DFT results

With hybrid DFT (HSE06), we obtain for AgGaSe2 [Pna21] a me* of 0.12 m₀.
With DFT (r2SCAN), we obtain for Si3C2Ge [C222] a density of electronic states g(E) within roughly 0.4 eV on either side of the Fermi level of 0.095 states/eV per atom.
With DFT (r2SCAN), we obtain for InCu2Au [I-4m2, #119] an a-axis lattice constant of 3.914 Å and a c-axis lattice parameter of 8.025 Å.
With DFT (PBEsol), we obtain for a Ge dopant on a C site (Ge_C) in Si11C [P3m1, #156] (1-in-4 replacement) a density of electronic states g(E) within roughly 0.4 eV on either side of the Fermi level of 0.087 states/eV per atom.